According to r²SCAN+rVV10, MgPo in F4̄3m has a K0 of 33 GPa.